First-principles data

WSi<sub>2</sub> (I4/mmm), [100](011) slip, interplanar spacing 0.98 Å at the slip plane / LDA on r²SCAN geometries (remark: not checked against measurements) / unstable stacking energy, atoms relaxed only perpendicular to the fault plane 2170 mJ/m²
H-terminated Si(111) (one H per surface Si atom), etch step (*Si)GeCl3 → *SiCl + GeCl2(g) (GeCl2 leaving), lateral cell size: 1.15 nm² / RPBE//r²SCAN+rVV10 (remark: r2SCAN+rVV10 missed its lab check on desorption) / reaction energy E<sub>rxn</sub> with the separated products as the final state -0.14 eV / energy required to desorb the volatile reaction product -0.11 eV
non-crystalline In–Ga–Zn oxide with [In]:[Ga]:[Zn] = 1:3:2, O atom (bonded to 1 Ga and 2 Zn at 1.79 to 1.94 Å) (the lower in coupling of 2 such), pristine, quenched model 2 / r²SCAN (remark: such values missed their lab check; a learned potential made the glass) / electric quadrupole coupling constant C_Q of the O-17 nucleus 4.44 MHz / quadrupolar asymmetry 0.75
adsorbate-free Ru (0001) facet, C atom (in CH3; bonded to 3 H, and to 3 Ru of the surface) of the adsorbed product of the step OMe* → O* + CH3* (earlier: OMe is adsorbed alone), adsorption density 0.99 nm⁻² / RPBE ΔSCF on r²SCAN+rVV10 geometries (remark: not checked against measurements; the product may have lower forms) / core-level C 1s binding-energy shift (relative to C bonded to 3 H and O in gaseous MeOH, after adding the adsorbate-free surface's work function) -3.38 eV
Ni<sub>2</sub>Ta<sub>9</sub>S<sub>6</sub> (P-62m), r2SCAN-relaxed structure / r²SCAN / resistivity–mean free path product for transport along a, constant-λ approximation 139 ×10⁻¹⁶ Ω m² / resistivity–mean free path product for transport along c, constant-λ approximation 23.5 ×10⁻¹⁶ Ω m² / ρ·λ (constant-MFP model, with ρ taken as 3/Tr σ) 52.8 ×10⁻¹⁶ Ω m²
W2C (P-31m), Si migration by the vacancy mechanism, on W's site, paired with a vacancy of W / optB86b-vdW on r²SCAN geometries (remark: not checked against measurements; activation energies built on it missed their lab check) / diffusion barrier along [001] 2.75 eV / upper bound on the 3D migration barrier 2.94 eV / energy of the highest solute–vacancy exchange transition state above the lowest-energy solute–vacancy pair 2.75 eV
pair of neutral Ca and Fe atoms in vacuum, unrestricted formalism, lowest electronic state obtained / scalar-relativistic r²SCAN (remark: spin-contaminated, so the true ground state's may differ) / net unpaired electron count at an internuclear distance of 2 Å 2
initially bare bixbyite In2O3(111), after replacing 10.1 O per nm² by S, in-plane supercell area: 1.78 nm2 / rev-vdW-DF2//r²SCAN+rVV10 (remark: a rebuilt layer, which a real surface needn't reach) / vacuum level offset between the modified and unmodified surfaces (modified minus unmodified), referenced to the bulk-like region of the slab 0.94 eV
4H-SiC (P6<sub>3</sub>mc), Al<sub>Si</sub>-H<sub>i</sub> complex, 4H polytype, charge -1, spin 1/2, on the quasi-cubic site of Si, about Cs symmetry, nucleus: Al with 4 C at 1.97 to 1.99 Å, part of the defect, 2.38 Å from the atom with the most spin / DD-PBE0 on HSE06 geometries (remark: this charge is never the stable one) / ²⁷Al C<sub>Q</sub> -1.25 MHz / net spin within the atom's Voronoi cell 0.008 electrons
uncovered W(100) substrate, one impact of a neutral 15 eV He atom, 0° off-normal, 0 K slab, initial line of flight 0.42 Å from W in the top layer and 1.76 Å from W at z = 1.5 Å, depth z positive into the slab from the outermost host atom / r²SCAN molecular dynamics (remark: one trajectory, not a mean) / depth z of the projectile 14.7 fs into the simulation -1.47 Å / depth z of the projectile 17.3 fs into the simulation -1.92 Å / depth z of the projectile 19.8 fs into the simulation -2.38 Å / depth z of the projectile 22.3 fs into the simulation -2.84 Å / depth z of the projectile 24.8 fs into the simulation -3.31 Å / depth z of the projectile 27.3 fs into the simulation -3.77 Å
Ti_Mo in free-standing monolayer 2H-MoSe<sub>2</sub> / HSE (remark: such sites, shapes and spins missed their lab check) / net Bader charge of Ti in the -1 charge state 1.60 e / net spin magnetic moment (q = -2) 0.0 Bohr magnetons / Ti–Se bond length to the nearest neighbor (q = -2) 2.52 Å / net Bader charge of Ti in the -2 charge state 1.60 e
Σ31 (651)[-111] symmetric tilt grain boundary in CsCl-type RhAl / r²SCAN (remark: not checked against measurements) / interfacial work of separation 2.86 J/m²